First-principles data

[SCAN+rVV10] CsN3 in R-3m (remark: doubtful): hole effective mass m_h* harmonically averaged over directions = 2.222 m_0
[HSE06] Na2Ga2O2SSe in Pm, -1% biaxial strain in the (001) plane: calculated band gap E_g = 3.5 eV
[LDA] ordered Zn0.25Cd0.75ZrBi in I4mm (remark: doubtful: it includes the strain energy of another functional's geometry): ΔH_f = -0.3 eV atom⁻¹
[optB86b-vdW] AlGe2Sb in I-42d, -0.8% biaxial strain in the (001) plane: cell volume per atom = 27 Å^3/atom
[optB88-vdW] Fe5Ga in Cmmm: magnetization M = 1.7 Bohr magnetons per atom
[PBEsol] ordered Zn0.5Cd0.5S0.5Se0.5 in Cm, +1% biaxial strain in the (001) plane (remark: doubtful): mean clamped-ion dielectric constant = 6.835, direction-averaged n(0) = 2.614
[HSE12s] TaVPt6 in Cmmm, +0.8% biaxial strain in the (001) plane: calculated band gap E_g = 0.0 eV
[LDA+U] MgMn2P2 in P-3m1: magnetization M = 0.3 Bohr magnetons per atom
[r²SCAN] ordered CuIn0.5Al0.5S2 in I-42m (remark: without LO-TO splitting): maximum zone-center phonon frequency (no LO-TO splitting) = 452 cm^-1
[PBEsol] BeCdO2 in I-42d, at 6 GPa (remark: without LO-TO splitting): maximum zone-center phonon frequency (no LO-TO splitting) = 747 cm^-1
[HSE06+BSE] CaTiO3 in R-3: binding energy E_b of the lowest-energy direct exciton = 0.952 eV, first bright exciton energy E_X = 4.483 eV, n_BSE(589 nm) = 2.197; vs experimental value: CaTiO3 (perovskite, Pnma): refractive index = 2.34 (at 589 nm)
[vdW-DF] Ba2SrMgO in P4/mmm (remark: doubtful: the cell and its end members may not have kept one structure): alloy formation enthalpy from the Pm-3m parent compounds Ba3MgO and Sr3MgO = -9.987 meV atom⁻¹
[vdW-DF2] Ti2PdAg in Fm-3m: ΔH_f = -0.1 eV atom⁻¹
[r2SCAN+D3(BJ)] CuCl3 in C2/m, -1.2% uniaxial strain along [001]: largest normal-mode wavenumber at the simulation cell's Brillouin-zone center = 296.2 cm^-1, largest on-site spin moment = 0.782 μ_B, E_strain = 0.219 meV atom⁻¹, longitudinal stress in uniaxial tension (+) or compression (−) = -0.280 GPa
[HSE06] Hf2TaNbN4 in P3m1: calculated band gap E_g = 0.0 eV
[LDA] CoPd3 in P4/mmm, +1% biaxial strain in the (001) plane: electronic DOS in a window of about ±0.2 eV centered on the Fermi energy = 1.099 states/eV per atom, Fermi-surface average of v_F = 3.336 10⁵ m/s, spin polarisation of the electronic states near the Fermi level = -45.23 %, largest on-site spin moment = 1.934 μ_B, avg. in-plane stress (+ = tension) = 2.229 GPa; vs experimental value: unstrained CoPd3 (phase not stated): ordered moment = 2 μB (for Co, neutron diffraction)